DFT results

formula & symmetry & case & method & remark & result \\
\hline
monoclinic HfO2 & - & As(O) defect, charge 0, spin 1/2, on the O site with 3 Hf at a mean 2.08 Å, about C1 symmetry, nucleus: O with 3 Hf at 2.06 to 2.14 Å, 3.14 Å from the atom with the most spin & DFT-HSE06 & this charge is never the stable one & isotropic part of the ¹⁷O hyperfine tensor -10.2 MHz; anisotropic ¹⁷O hyperfine coupling constant b (A∥ = a + 2b) -3.34 MHz; ¹⁷O NQCC -0.85 MHz; asymmetry parameter of the electric-field-gradient (EFG) tensor 0.57; Voronoi spin population of the atom 0.032 electrons; integrated s spin density inside the atomic PAW sphere 0.001 electrons \\
wurtzite ZnO & P63mc & Ag(Zn) defect, charge 0, spin 1/2, about C3v symmetry, nucleus: O with 3 Zn at 1.93 to 1.95 Å and 1 Ag at 2.21 Å, 2.21 Å from the atom with the most spin, mean of 3 alike & r2SCAN on HSE06 geometries & in a test radical the isotropic part was over 25% off the all-electron value & isotropic part of the ¹⁷O hyperfine tensor -11.2 MHz; anisotropic ¹⁷O hyperfine coupling constant b (A∥ = a + 2b) -11.3 MHz \\
sapphire (Al2O3) & - & (N(O)–N(O)) defect complex, charge +1, spin 1/2, about C1 symmetry, nucleus: O with 4 Al at 1.85 to 2.00 Å, 2.68 Å from the atom with the most spin & DD-PBE0 on HSE06 geometries & - & isotropic part of the ¹⁷O hyperfine tensor -9.16 MHz; anisotropic ¹⁷O hyperfine coupling constant b (A∥ = a + 2b) -3.96 MHz; ¹⁷O NQCC 2.33 MHz; Voronoi spin population of the atom 0.021 electrons \\
monoclinic ZrO2 & P21/c & C(i) defect, charge +1, spin 1/2, about C1 symmetry, nucleus: O with 4 Zr at 2.10 to 2.26 Å, 2.57 Å from the atom with the most spin & DFT-HSE06 & this charge is never the stable one & isotropic part of the ¹⁷O hyperfine tensor -15.9 MHz; anisotropic ¹⁷O hyperfine coupling constant b (A∥ = a + 2b) -2.75 MHz; ¹⁷O NQCC -0.96 MHz; asymmetry parameter of the electric-field-gradient (EFG) tensor 0.33; Voronoi spin population of the atom 0.019 electrons; integrated s spin density inside the atomic PAW sphere 0.002 electrons \\
alpha-quartz SiO2 & - & (H(i)–Ge(Si)) defect complex, charge 0, spin 1/2, about C1 symmetry, nucleus: O with 2 Si at 1.61 to 1.62 Å, 2.79 Å from the atom with the most spin & PBEsol on HSE06 geometries & this charge is never the stable one & isotropic part of the ¹⁷O hyperfine tensor -59.9 MHz; anisotropic ¹⁷O hyperfine coupling constant b (A∥ = a + 2b) -9.34 MHz; ¹⁷O NQCC -5.13 MHz; Voronoi spin population of the atom 0.085 electrons \\
sinoite (Si2N2O) & - & (H(i)–B(Si)) defect complex, charge -1, spin 1/2, about C1 symmetry, nucleus: O with 2 Si at 1.62 Å, 2.49 Å from the atom with the most spin & DFT-HSE06 & this charge is never the stable one & isotropic part of the ¹⁷O hyperfine tensor -13.6 MHz; anisotropic ¹⁷O hyperfine coupling constant b (A∥ = a + 2b) -3.11 MHz; ¹⁷O NQCC -5.42 MHz; asymmetry parameter of the electric-field-gradient (EFG) tensor 0.05; Voronoi spin population of the atom 0.018 electrons; integrated s spin density inside the atomic PAW sphere 0.002 electrons \\
indium gallium zinc oxide (InGaZnO4) & P2/m & (Zn(Ga)–Zn(Ga)) defect complex, Ga and Zn ordered in rows, charge -1, spin 1/2, about Cs symmetry, nucleus: O with 1 Ga at 1.88 Å and 2 Zn at 1.94 to 1.97 Å, 2.81 Å from the atom with the most spin, mean of 2 alike & r2SCAN on HSE06 geometries & in a test radical the isotropic part was over 25% off the all-electron value & isotropic part of the ¹⁷O hyperfine tensor -3.32 MHz; anisotropic ¹⁷O hyperfine coupling constant b (A∥ = a + 2b) -6.79 MHz \\
rutile TiO2 & P42/mnm & Cu(Ti) defect, charge +2, spin 5/2, about C1 symmetry, nucleus: O with 2 Ti at 1.90 Å and 1 Cu at 1.95 Å, 1.95 Å from the atom with the most spin & DD-PBE0 on HSE06 geometries & a lower, rearranged state exists & isotropic part of the ¹⁷O hyperfine tensor -9.81 MHz; anisotropic ¹⁷O hyperfine coupling constant b (A∥ = a + 2b) -4.58 MHz; ¹⁷O NQCC -3.68 MHz; Voronoi spin population of the atom 0.144 electrons \\
ordered Hf0.5Zr0.5O2 & Pc & (O(i)–O(i)) defect complex, polar orthorhombic phase, Hf and Zr in alternate (001) planes, charge -1, spin 1/2, about C1 symmetry, nucleus: O with 1 O at 1.43 Å, 1 Hf at 2.09 Å and 2 Zr at 2.14 to 2.82 Å, part of the defect, 2.75 Å from the atom with the most spin & DFT-HSE06 & this charge is never the stable one & isotropic part of the ¹⁷O hyperfine tensor 0.79 MHz; anisotropic ¹⁷O hyperfine coupling constant b (A∥ = a + 2b) -0.25 MHz; ¹⁷O NQCC -18.6 MHz; asymmetry parameter of the electric-field-gradient (EFG) tensor 0.29; Voronoi spin population of the atom -0.002 electrons \\
bixbyite In2O3 & Ia-3 & (F(i)–Ge(In)) defect complex, charge +1, spin 1/2, on the In site with 6 O at a mean 2.18 Å, about C1 symmetry, nucleus: O with 1 Ge at 1.89 Å and 2 In at 2.29 to 2.37 Å, with the most spin & DD-PBE0 on HSE06 geometries & a lower, rearranged state exists & isotropic part of the ¹⁷O hyperfine tensor -49.8 MHz; anisotropic ¹⁷O hyperfine coupling constant b (A∥ = a + 2b) -124 MHz; ¹⁷O NQCC -11.8 MHz; Voronoi spin population of the atom 0.804 electrons \\